{"compound": "β-Si3N4(0001) with 6.0 NH2 and 6.0 NH per nm²", "system": "band of the rock of CH3 bonded to C (mixed with the C-C stretch of CH2 bonded to C and Si; skeletal bend at Si bonded to C, two Cl and N; the higher in wavenumber of 2 such; one mode per cell) at the reacting site after the step N-H* + Si(nPr)Cl3 → N-Si(nPr)Cl2* + HCl, 1.5 nm² cell", "method": "PBEsol", "remark": "not checked against measurements; the product may have lower forms; rough, from few k-points", "IR band intensity per simulation cell (sum over both field directions parallel to the surface) [km/mol]": 32}
{"compound": "2×1-reconstructed (100) face of silicon with one hydrogen atom chemisorbed on every dimer atom", "system": "band of the skeletal bend at N bonded to two C and Hf (mixed with the skeletal bend at Hf bonded to five C, two N and Si; motion of the slab's own bonds; 2 modes per cell) at the reacting site after the step Si-H* + HfCp(NMe2)3 → Si-Hf(C5H5)(NMe2)2* + HNMe2, cell area 1.2 nm²", "method": "PBEsol", "remark": "not checked against measurements; the product may have lower forms; less sure, as it couples to atoms that were held", "per-cell infrared absorption intensity for light polarized normal to the surface [km/mol]": 0.7}
{"compound": "bare ruthenium (0001) substrate", "system": "band of the rock of CH3 bonded to N (the highest in wavenumber of 3 such; one mode per cell) at the reacting site before the step NMe2* + H* → HNMe2 (earlier: HNMe2 dissociates at a bond to H), cell area 1.0 nm²", "method": "rev-vdW-DF2", "remark": "not checked against measurements", "per-cell infrared absorption intensity for light polarized normal to the surface [km/mol]": 3.1}
{"compound": "α-cristobalite SiO2(101) with a single-silanol density of 4.9 nm⁻²", "system": "band of the O-H stretch of OH bonded to Si (one mode per cell) at the reacting site after the step O-H* + Hf(OMe)4 → O-Hf(OMe)3* + MeOH, cell area 1.6 nm²", "method": "r2SCAN+rVV10", "remark": "not checked against measurements; the product may have lower forms", "per-cell infrared absorption intensity for light polarized normal to the surface [km/mol]": 7.1}
{"compound": "clean Si0.25Ge0.75(001)-2×1", "system": "band of the Ge-H stretch of GeH3 bonded to Si (one mode per cell) at the reacting site after the step GeH4(g) → GeH3* + H* (at the two atoms of one dimer (bare Si and bare Si)), 2.5 nm² cell", "method": "PBEsol", "remark": "not checked against measurements; the product may have lower forms", "per-cell infrared absorption intensity for light polarized normal to the surface [km/mol]": 4.9}
{"compound": "hydroxylated (-111) surface of monoclinic HfO2 with 2.3 terminal OH/nm² and 2.3 bridging OH/nm²", "system": "band of the O-H stretch of OH bonded to two Hf (one mode per cell) at the reacting site after the step O-H* + SiMe3(NMe2) → O-SiMe3* + HNMe2, cell area 1.3 nm²", "method": "PBEsol", "remark": "not checked against measurements; the product may have lower forms", "per-cell infrared absorption intensity for light polarized normal to the surface [km/mol]": 2.7}
{"compound": "Ge(100)-(2×1) with coadsorbed OH and H (one pair per dimer, all OH along one edge of the dimer row)", "system": "band of the wag of CH2 bonded to C and N (mixed with the umbrella of CH3 bonded to C; 3 modes per cell) at the reacting site after the step O-H* + Hf(NEtMe)4 → O-Hf(NEtMe)3* + HNEtMe, cell area 1.3 nm²", "method": "rev-vdW-DF2", "remark": "not checked against measurements; the product may have lower forms", "per-cell infrared absorption intensity for light polarized normal to the surface [km/mol]": 4.3}
{"compound": "AlN(10-10) with all Al on-top sites singly occupied by NH2 and all N on-top sites by H", "system": "band of the antisymmetric N-H stretch of weakly hydrogen-bonded NH2 bonded to Al (6 modes per cell), cell area 0.9 nm²", "method": "PBEsol", "remark": "not checked against measurements; rough, from few k-points", "IR band intensity per simulation cell (sum over both field directions parallel to the surface) [km/mol]": 140}
{"compound": "amorphous Al2O3 surface model (OH coverage = 7.2 nm⁻²)", "system": "band of the O-H stretch of hydrogen-bonded OH bonded to three Al (one mode per cell), cell area 1.1 nm²", "method": "r2SCAN+rVV10", "remark": "not checked against measurements; one small patch, and a learned potential made the glass", "per-cell infrared absorption intensity for light polarized normal to the surface [km/mol]": 3.8}
{"compound": "clean Si0.75Ge0.25(001)-2×1", "system": "band of the symmetric Si-Cl stretch of Cl bonded to Si (mixed with the Si-Si stretch of SiH bonded to two Cl and Si; one mode per cell) at the reacting site after the step SiH2Cl2(g) → SiHCl2* + H* (at the two atoms of one dimer (bare Si and bare Si)), 2.4 nm² cell", "method": "rev-vdW-DF2", "remark": "not checked against measurements; the product may have lower forms", "per-cell infrared absorption intensity for light polarized normal to the surface [km/mol]": 20}